Simulation summary

At the harmonic transition-state theory on r²SCAN+rVV10//rev-vdW-DF2 level, the dissociation of adsorbed CH2CH into adsorbed CH2C and H on Mo(111) (remark: the same calculation in rev-vdW-DF2 missed its lab check on barriers) shows a log10 of the forward rate coefficient in s⁻¹ at 200 °C of 10.8, a log10 of the forward rate coefficient in s⁻¹ at 300 °C of 11.3, a log10 of the forward rate coefficient in s⁻¹ at 400 °C of 11.6 and a 300 °C reverse rate constant per site at unit coverages, log10(k/s⁻¹) of 5.7.
At the r2SCAN level, an H atom (neighbours Zn at 1.64 Å (which has 3 O); nearest O at 2.53 and 2.71 Å) with the most spin in its sphere at an O vacancy holding two H (charge +1; as two H on metals; the missing O was bonded to 2 Ga and 2 Zn; nearest metals Ga at 1.8 Å, Zn at 2.1 Å, Ga at 2.7 Å, Zn at 3.0 Å and Zn at 3.6 Å) in underdense amorphous InGaZnO4 of density 5.24 g/cm³ (remark: a learned potential made the glass; the structure isn't a minimum in HSE06; this form is never the stable one in HSE06) shows a ¹H Fermi contact hyperfine coupling of 811 MHz, a ¹H HFCC (smallest-magnitude principal component) of 810 MHz, a middle eigenvalue of the ¹H hyperfine matrix (ordered by magnitude) of 811 MHz and a largest-magnitude principal value of the ¹H hyperfine tensor of 814 MHz.
At the HSE06 level, Ni5Ga3Sn2 [Cmcm] (r2SCAN-relaxed structure, a < c < b) shows a G/A (ballistic) across (111) of 0.706 ×10¹⁵ S/m².
At the HSE06//r²SCAN+rVV10 level, initially bare wurtzite ZnO(10-10), after adsorbing 8.9 HCl per nm² (1.34 nm² cell) (remark: a rebuilt layer, which a real surface needn't reach) shows an Ev of the slab's upper half relative to E_vac of -8.69 eV and a lowest unoccupied eigenvalue of the upper half of the slab, aligned to the vacuum level of -5.59 eV.
At the PBEsol + Landauer transport level, the asymmetric 34.3° tilt grain boundary about [110], (-6 6 5)/(1 -1 -3) in CsCl-type RuAl (remark: the same calculation in r2SCAN missed its lab check on pure metals' clean boundaries) shows an area-specific resistance of 1.37 fΩ m², a mean reflection coefficient for electrons arriving from the (-6 6 5) grain of 65.7 %, a mean reflection coefficient for electrons arriving from the (1 -1 -3) grain of 64.5 % and an area-normalized Landauer conductance of 0.4752 ×10¹⁵ S/m².
At the PBE0-D3(BJ) level, the gas-phase reaction NbBr3 → NbBr2 + Br shows an initial-state Nb-Br bond length for the ligand that is lost of 2.427 Å, a Σ(Wiberg-Mayer bond orders) to the leaving ligand of 1.04, a relaxed bond stiffness (inverse compliance) of the bond being cleaved of 181 N/m, a Bader charge of the leaving ligand in the reactant of -0.54 e and an electronic bond dissociation energy without fragment relaxation of 386 kJ/mol.
At the scalar-relativistic CCSD(T) level, an isolated pair of neutral Ni and Rh atoms (lowest electronic state found, relative to the separate atoms) (remark: not checked against measurements) shows a pair potential V(r) at r = 0.3 Å of 8033.7 eV, a pair potential V(r) at r = 0.35 Å of 5396.8 eV, a pair potential V(r) at r = 0.4 Å of 3738.4 eV, a pair potential V(r) at r = 0.45 Å of 2673.9 eV, a pair potential V(r) at r = 0.5 Å of 1964.9 eV and a pair potential V(r) at r = 0.6 Å of 1031.4 eV.
According to PBEsol + Kubo-Greenwood, Ru2Al3 (amorphous) (prepared by melt quenching, static atoms) (remark: the same calculation in r2SCAN missed its lab check on glasses; the true value may be far higher, owing to localization; a learned potential made the glass) has a residual (temperature-independent) part of the resistivity of 316 uOhm cm.
At the transition-state theory on HSE06-D3(BJ)//r²SCAN+rVV10 level, the reaction O-H* + Hf(MeCp)2Me2 → O-Hf(MeCp)2Me* + CH4 (Hf(MeCp)2Me2 = dimethylbis(methylcyclopentadienyl)hafnium) at a full inhibitor layer of bis(dimethylamino)dimethylsilane (bound by SiMe2(NMe2)2 + H* → SiC4H12N* + C2H7N; 1.7 per nm²) on amorphous HfO2 with 6.7 OH per nm² (1.19 nm² cell, gas at 10 Pa) (remark: not checked against measurements; crowded by its periodic images; one patch of a glass that a learned potential made; with estimated vibrations) shows an Arrhenius activation energy of the reaction from the adsorbed state at 250 °C of 1.71 eV and a log10 of the first-order rate constant for reaction of the adsorbed species, in s⁻¹, at 250 °C of -5.2.
At the r²SCAN+rVV10 level, the reaction Y* + Hacnac(g) → Y(acnac)* + H* (on O) (acnac = 4-iminopent-2-en-2-olate) at a top Y atom (originally bonded to 5 O) on bare bixbyite-type Y2O3(111) (lateral cell area of 1.94 nm²) (remark: not checked against measurements; a state may be metastable) shows a ligand-uptake reaction energy of -2.40 eV.
According to rev-vdW-DF2//r²SCAN+rVV10, the etch step *Ge + *OH + HF(g) → *Ge-F + H2O(g) (HF turning OH into H2O; once the site has reacted with 1 HF) on adsorbate-free rutile-type GeO2(110) (lateral cell area of 1.07 nm²) (remark: not checked against measurements; a better way to the gas may need less; sensitive to the slab's thickness) has a product desorption energy of 1.90 eV.
At the optB88-vdW//rev-vdW-DF2 level, OH adsorbed on Rh(111) precovered with 9.9 O per nm² (1.01 nm² cell) (remark: the same calculation in rev-vdW-DF2 missed its lab check on clean surfaces; the layer rearranges into a higher form than its reference, and a lower one may exist; the search may have missed a lower arrangement of the layer) shows a ΔE_form (ref. H2O(g) and H2(g)) of 0.81 eV and a ΔΔE_ads vs. clean surface (positive = weaker binding) of 0.86 eV.
At the PBEsol level, Co_4 cluster on uncovered β-Mo2N(001) (no chemical reaction with the support) (remark: the same calculation in r2SCAN+rVV10 missed its lab check; rests on an intact structure that is metastable against reacting with the surface) shows an energy of the heaped or upright form less the flat-lying form of 1.27 eV.
At the transition-state theory on rev-vdW-DF2//r²SCAN+rVV10 level, MoO2Cl2 adsorbed on a full inhibitor layer of acetylacetone (enol) (bound by Hacac + OH* → C5H7O2* + H2O; 3.0 per nm²) on hydroxylated m-ZrO2(-111) surface (4.5 bridging OH/nm²) (in-plane cell area 1.33 nm², pressure of the gas 10 Pa) (remark: not checked against measurements; with estimated vibrations) shows a log10 of the equilibrium fractional coverage of the molecular (non-dissociated) precursor state at 400 °C, ignoring its reactions of -11.1.
At the PBE0-D3(BJ)//ωB97X-D3(BJ) level, the gas-phase reaction Hf(N(CH3)2)3Cp + SiH3NHSiH3 → Hf(N(SiH3)2)(N(CH3)2)2Cp + HN(CH3)2 (second reactant: a molecular model of an imide bridge; surface modeled: silicon nitride) (remark: not checked against measurements) shows an activation enthalpy at 298 K relative to the separated reactants on the singlet surface of 5.3 kJ/mol.
At the r²SCAN on r²SCAN+rVV10 geometries level, reacted NH (turned into NH2 (with H from the slab, on O)) on α-cristobalite SiO2(101) with 4.9 single silanols per nm² (coverage 0.61 per nm²) (remark: other products may be lower) shows a vacuum-level shift upon adsorption (vs. the adsorbate-free surface) of -0.18 eV.
At the HSE06 ΔSCF on r²SCAN+rVV10 geometries level, a Si atom (in Cl5Si2; bonded to 3 Cl and Si) of the adsorbed product of the step Si-H* + Si2Cl6 → Si-Si(SiCl3)Cl2* + HCl (SiCl3 = trichlorosilyl) on dimerized Si(100) (2×1) with a monolayer of H, one on each dimer atom (θ = 0.85 nm⁻²) (remark: not checked against measurements; the product may have lower forms) shows a ΔBE(Si 2p3/2) vs. Si bonded to 3 Cl and Si in Si2Cl6(g) of -1.75 eV.
At the ωB97M-V//ωB97X-D3(BJ) level, the gas-phase dissociation CoCp(CO)(PH3)⁻ → Co(CO)(PH3)⁻ + Cp (remark: not checked against measurements; the double hybrid and the other functionals disagree; spin-contaminated; a ground state's spin is unsure; a structure keeps a stray imaginary mode) shows a dissociation energy at 0 K of 3.54 eV.
According to r2SCAN, a vacancy of O next to a vacancy of O in HfZrO4 [Pc] (polar orthorhombic phase, Hf and Zr in alternate (001) planes, charge -2, on the O site with 2 Hf at 2.04 to 2.13 Å and 1 Zr at 2.17 Å and the O site with 2 Hf at 2.13 to 2.25 Å and 2 Zr at 2.13 to 2.26 Å, atom: O with 2 Hf at 2.06 to 2.15 Å and 2 Zr at 2.06 to 2.82 Å, 4.4 Å from the defect) (remark: the vacancy's electrons may be shared out unevenly) has a ground-state Bader charge of O of -1.31 e and a change in O Bader charge relative to the perfect crystal of 0.03 e.
According to PBEsol on rescaled r²SCAN geometries, cleavage through a sheet of interstitial H in the (111) plane of Al [Fm-3m] (3.63 H per nm² or 1 per 4 primitive cells of the plane, neutral cell, cut between atomic planes 2.30 Å apart) (remark: not checked against measurements) has a change in unrelaxed cleavage energy per H atom with respect to the pristine crystal of -0.45 eV, an ideal cleavage strength (rigid separation, estimated at the opening where the r2SCAN stress peaks) of 10.7 GPa and a relative change in maximum cleavage stress with respect to the pristine crystal, estimated at the separation where the r²SCAN traction peaks of -12.0 %.
At the r²SCAN+rVV10 level, the reaction benzotriazole → C6H4N3* + H* (by N-H scission) on Ru(0001) (clean surface) (lateral cell area: 1.01 nm²) shows a dTS(N–H) of the bond cleaved in the reaction of 1.41 Å and a lower bound on the imaginary frequency of the transition state of 1298 1/cm.
According to r²SCAN+rVV10, the etch step (*C)3Si(OH) + HF(g) → (*C)2SiF(OH) + *CH (HF breaking the Si-C back bond) on OH-terminated 4H-SiC(0001) (one OH per surface Si atom) (periodic slab with a lateral area of 0.98 nm²) (remark: on the hexagonally stacked one of this polytype's two terraces) has a change in surface-normal dipole per cell with products adsorbed vs. the pre-reaction surface (outward positive) of -0.09 e Å.
At the RPBE//rev-vdW-DF2 level, an adlayer of C2H5 on Al/Rh-terminated RhAl(110) (1.01 nm² cell) (remark: not checked against measurements) shows a mean reaction energy per adsorbate for forming the adlayer from CH4(g) and H2(g), at 7.9 nm⁻² of 2.70 eV and a mean reaction energy per adsorbate for forming the adlayer from CH4(g) and H2(g), at 8.9 nm⁻² of 2.97 eV.
According to r²SCAN+rVV10 on rescaled rev-vdW-DF2 geometries, a single C-for-Sc substitution in the terminating Sc plane of ScSi(010) (axes c < a < b, C relaxes off the site) (remark: the same calculation in rev-vdW-DF2 missed its lab check on pure metals; reference state: run without spin, though it may be magnetic; reference state: metastable, as the impurity lies lower away from the site) has an E_seg (vs. equivalent site 4.8 Å deep, negative when this site is preferred) of -1.45 eV.
At the B2GP-PLYP-D3(BJ)//ωB97X-D3(BJ) level, the reaction GaH2(OH)(g) + e⁻ → GaH(OH)⁻(g) + H(g) (remark: not checked against measurements) shows a thermochemical reaction threshold ΔE(0 K) of 1.95 eV.
According to r²SCAN + spin-orbit coupling, NaAuGe [Imm2] (r2SCAN-optimized geometry with lattice parameters a < b < c) has a product of bulk resistivity and electron mean free path for current along a, with constant mean free path of 12.6 ×10⁻¹⁶ Ω m², a ρλ along the b axis at constant λ of 39.3 ×10⁻¹⁶ Ω m², a c-axis ρ₀λ figure of merit in the constant-mean-free-path approximation of 19.1 ×10⁻¹⁶ Ω m² and a ρ0λ from the directionally averaged conductivity in the constant-mean-free-path approximation of 19.1 ×10⁻¹⁶ Ω m².
According to ωB97M(2) with measured sublimation enthalpies, the reaction 2 Al(CH3)2Cl(g) + 1/3 [CuI]3(g) → Cu(s) + Al(CH3)2I(g) + Al(CH3)Cl2(g) + CH3(g) (remark: the same calculation in ωB97M-V missed its lab check) has a ΔH_rxn(298 K) of 1.36 eV.
At the LDA level, strontium-doped HfO2 in the polar Pca2_1 phase, Sr on 3.12% of cation sites with compensating V_O on 1.56% of O sites (film constrained in plane to the (111) net of the polar phase, biaxially strained by 0%, own lowest-energy orientation, alloy modeled by one Hf31SrO63 SQS) (remark: not checked against measurements) shows an energy relative to the polar o-phase (Pca2_1) film of 0.0 meV per formula unit.
According to PBEsol (partly with r²SCAN force constants) + T-matrix and Boltzmann transport, an As substitutional on In (AsIn) in cubic InP [F-43m] ([defect] = 1×10²⁰ cm⁻³, q = +2, ignoring scattering from mobile carriers) (remark: the same calculation in r2SCAN missed its lab check on dopants that give free carriers; the defect's scattering is probably a little low) has a lattice thermal conductivity κL at room temperature including only the force-constant perturbation of the defect of 29.5 W/mK.
At the PBEsol + Boltzmann transport with a constant relaxation time level, Pd3Ga7 [Im-3m] (r2SCAN structure) (remark: the same calculation in r2SCAN missed its lab check on Hall coefficients for a constant mean free path; the mean Hall coefficient's sign depends on the scattering that is assumed) shows an ordinary low-field Hall coefficient RH at 295 K (negative for electrons) of -0.423 ×10⁻¹⁰ m³/C.
According to HSE06 on r²SCAN geometries, an O atom (bonded to 2 In, 1 Ga and 1 Zn; 3.22 Å from the defect) at interstitial H (charge -1; as H on metal; nearest metals In at 1.7 Å, In at 2.1 Å, In at 3.1 Å, Ga at 3.2 Å and Ga at 3.4 Å) in amorphous mixed oxide of indium, gallium and zinc in the atomic proportions 4:1:1 (remark: such values missed their lab check; a learned potential made the glass; usually not the lowest form at this charge) has a ¹⁷O quadrupolar coupling constant C_Q of 3.68 MHz.
At the PBEsol level, diffusion of the Sc vacancy along the Σ11 (113)[1-10] symmetric tilt grain boundary in L12 Al3Sc (remark: not checked against measurements) shows a ΔE_seg (reference: same defect in bulk Al3Sc, negative = segregation favored) of -0.55 eV.